1. freestanding ZrO2 membrane with (100) faces and 6 cation layers, derived from the monoclinic P21/c polymorph, εxx = εyy = +3%, clean slab: r2SCAN+rVV10 (remark: not checked against measurements) mean cation–O bond length for 2-coordinate O at the surface 1.98 Å, mean net Bader charge of surface O coordinated to 2 metal atoms -1.21 e, mean cation–O bond length for 4-coordinate O at the surface 2.29 Å, mean net Bader charge of surface O coordinated to 4 metal atoms -1.39 e
2. polar o-HfO2 (011) (bulk Pmn2_1, free-standing slab, 5 cation layers), indices referred to a 3.4 × 5.1 × 3.8 Å cell, clean surfaces, faces labeled by the as-cut polarization: r2SCAN+rVV10 (remark: not checked against measurements; the film left that phase as it relaxed, and what it became depends on the search) mean bond distance from O to its 2 nearest-neighbor cations at the surface the polarization points away from 1.98 Å, mean QTAIM charge of O coordinated by 2 cations at the negative-polarization surface -1.22 e, mean bond distance from O to its 3 nearest-neighbor cations at the surface the polarization points away from 2.13 Å, mean QTAIM charge of O coordinated by 3 cations at the negative-polarization surface -1.33 e, mean bond distance from O to its 4 nearest-neighbor cations at the surface the polarization points away from 2.19 Å, mean QTAIM charge of O coordinated by 4 cations at the negative-polarization surface -1.35 e
3. Pca2_1 Hf0.5Zr0.5O2 (001) slab in vacuum (6 cation layers), c-axis polarization, Hf and Zr occupying alternate planes, 1×2 lateral cell, adsorbed OH⁻ on the positive face and H⁺ on the negative face, each at a coverage of 3 per 53 Å²: r2SCAN+rVV10 (remark: not checked against measurements) mean cation–O bond length for 2-coordinate O on the positively polarized surface 1.99 Å, average q_Bader of O bound to 2 cations (P+ face) -1.28 e, mean cation–O bond length for 3-coordinate O on the positively polarized surface 2.07 Å, average q_Bader of O bound to 3 cations (P+ face) -1.30 e, mean cation–O bond length for 4-coordinate O on the positively polarized surface 2.21 Å, average q_Bader of O bound to 4 cations (P+ face) -1.36 e